{"formula": "GaInP2", "sg": "P3m1", "case": "+3% uniaxial strain parallel to [11-20]", "xc": "DFT-PBEsol", "⟨ε⊥⟩ [%]": -0.754}
{"formula": "AlSc2YN4", "sg": "I4/mmm", "case": "-2.4% uniaxial strain parallel to [001]", "xc": "DFT-PBE", "⟨ε⊥⟩ [%]": 0.741}
{"formula": "Ni6FeMn", "sg": "P4/mmm", "case": "+1% uniaxial strain parallel to [001]", "xc": "DFT (LDA)", "⟨ε⊥⟩ [%]": -0.351}
{"formula": "Ga2AlP3", "sg": "P3m1", "case": "-1.2% uniaxial strain along [1-100]", "xc": "DFT-PBEsol", "⟨ε⊥⟩ [%]": 0.295}
{"formula": "SnNa4S4", "sg": "P-42_1c", "case": "-2% uniaxial strain parallel to [110]", "xc": "DFT-PBE", "⟨ε⊥⟩ [%]": 0.389}
{"formula": "Fe2Se3O9", "sg": "P6_3/m", "case": "-1.5% uniaxial strain parallel to [0001]", "xc": "DFT-r2SCAN", "remark": "not the ground state", "⟨ε⊥⟩ [%]": 0.318}
{"formula": "NbNO", "sg": "I4_1md", "case": "+2% uniaxial strain parallel to [110]", "xc": "DFT-PBE", "⟨ε⊥⟩ [%]": -0.836}
{"formula": "HfSSe", "sg": "P3m1", "case": "-1.5% uniaxial strain parallel to [1-100]", "xc": "PBE+D3(BJ)", "⟨ε⊥⟩ [%]": 0.265}
{"formula": "Li8PbO6", "sg": "R-3", "case": "-1.6% uniaxial strain along [0001]", "xc": "DFT-PBEsol", "⟨ε⊥⟩ [%]": 0.383}
{"formula": "AlAgCo", "sg": "I4mm", "case": "-1.6% uniaxial strain parallel to [001]", "xc": "DFT-PBE", "⟨ε⊥⟩ [%]": 0.602}
{"formula": "hcp Ni", "sg": "P6_3/mmc", "case": "-1.6% uniaxial strain parallel to [1-100]", "xc": "DFT-PBEsol", "⟨ε⊥⟩ [%]": 0.480}
{"formula": "W2Se3Te", "sg": "P3m1", "case": "-2% uniaxial strain parallel to [11-20]", "xc": "rev-vdW-DF2", "⟨ε⊥⟩ [%]": 0.357}
{"formula": "MoZrC2", "sg": "P4/mmm", "case": "+1.5% uniaxial strain parallel to [001]", "xc": "DFT-PBEsol", "⟨ε⊥⟩ [%]": -0.242}
{"formula": "Sn5Se2Te3", "sg": "R-3m", "case": "+1.2% uniaxial strain along [0001]", "xc": "DFT-r2SCAN", "⟨ε⊥⟩ [%]": -0.387}
{"formula": "double perovskite WMgSr2O6", "sg": "I4/m", "case": "+1.6% uniaxial strain parallel to [001]", "xc": "DFT-PBEsol", "⟨ε⊥⟩ [%]": -0.468}
{"formula": "Cd2STe", "sg": "R3m", "case": "+3% uniaxial strain parallel to [1-100]", "xc": "DFT-PBEsol", "⟨ε⊥⟩ [%]": -1.024}
{"formula": "beta-CuCl", "case": "+1.6% uniaxial strain parallel to [1-100]", "xc": "DFT-PBE", "⟨ε⊥⟩ [%]": -0.612}
{"formula": "TiMg2SiO6", "sg": "R3", "case": "-1.2% uniaxial strain parallel to [0001]", "xc": "DFT-PBEsol", "⟨ε⊥⟩ [%]": 0.210}
{"formula": "15R-ZnS", "case": "-2.4% uniaxial strain parallel to [11-20]", "xc": "DFT-PBEsol", "⟨ε⊥⟩ [%]": 0.707}
{"formula": "wurtzite CdS", "sg": "P63mc", "case": "+2% uniaxial strain along [11-20]", "xc": "DFT-PBEsol", "⟨ε⊥⟩ [%]": -0.746}
{"formula": "AlGaP2", "sg": "P3m1", "case": "+0.5% uniaxial strain parallel to [0001]", "xc": "DFT-r2SCAN", "⟨ε⊥⟩ [%]": -0.087}
{"formula": "GeSiCSn", "sg": "R3m", "case": "-1% uniaxial strain parallel to [0001]", "xc": "DFT-PBEsol", "⟨ε⊥⟩ [%]": 0.163}
{"formula": "Al2Ti5C3", "sg": "R-3m", "case": "+2% uniaxial strain parallel to [1-100]", "xc": "DFT-PBEsol", "⟨ε⊥⟩ [%]": -0.353}
{"formula": "MnS", "sg": "R-3m", "case": "+1.6% uniaxial strain along [0001]", "xc": "DFT-PBE", "⟨ε⊥⟩ [%]": -0.468}
{"formula": "CdMg2PI2Cl", "sg": "P4/mmm", "case": "-2% uniaxial strain parallel to [001]", "xc": "DFT-PBE", "⟨ε⊥⟩ [%]": 0.408}
{"formula": "In4NPAs2", "sg": "R3m", "case": "-3% uniaxial strain parallel to [0001]", "xc": "DFT-PBE", "⟨ε⊥⟩ [%]": 0.845}
{"formula": "4H-SiC", "sg": "P6_3mc", "case": "+0.8% uniaxial strain parallel to [1-100]", "xc": "DFT-PBEsol", "⟨ε⊥⟩ [%]": -0.121}
{"formula": "Al5In3N8", "sg": "P3m1", "case": "+1.5% uniaxial strain parallel to [0001]", "xc": "DFT-PBEsol", "⟨ε⊥⟩ [%]": -0.366}
{"formula": "Hg4ZnSe5", "sg": "R3m", "case": "-2% uniaxial strain along [0001]", "xc": "DFT-PBEsol", "⟨ε⊥⟩ [%]": 0.661}
{"formula": "AlInN2", "sg": "P3m1", "case": "+1% uniaxial strain parallel to [0001]", "xc": "DFT-PBEsol", "⟨ε⊥⟩ [%]": -0.249}
{"formula": "In4NP3", "sg": "R3m", "case": "-1% uniaxial strain parallel to [1-100]", "xc": "DFT-PBE", "⟨ε⊥⟩ [%]": 0.304}
{"formula": "ScYN2", "sg": "P3m1", "case": "+3% uniaxial strain parallel to [0001]", "xc": "DFT-PBE", "⟨ε⊥⟩ [%]": -0.506}